Mg3HgSTe3 (Pmm2), -0.5% uniaxial strain along [100] by LAK => average electron effective mass 0.22 mₑ
ordered Mg0.75Zn0.25Se (P-6m2) by GGA-PBEsol => formation enthalpy -1.00 eV per atom
CN3Nb4 (Pm-3m) by DFT-LDA => theoretical electronic band gap 0.00 eV
MoSeS (C2/m), +1% biaxial strain in the (100) plane by r2SCAN+D3(BJ) => hole effective mass (harmonic mean over directions) 0.779 mₑ, strain energy 2.808 meV per atom, avg. in-plane stress (+ = tension) 2.462 GPa